AlGaScN3 (space group I4mm); PBEsol; Debye temperature from elastic wave velocities: 842.6 K
perovskite TaKO3, at 6 GPa; PET-OMAD-S (machine-learned potential); speed of sound (longitudinal, polycrystalline): 7.324 km s⁻¹; v_t (polycrystal): 4.198 km s⁻¹; Debye temperature from elastic wave velocities: 601.6 K [observed: TaKO3 (cubic perovskite, Pm-3m) at ambient pressure: Debye temperature = 594 K (from elastic constants, low-temperature limit)]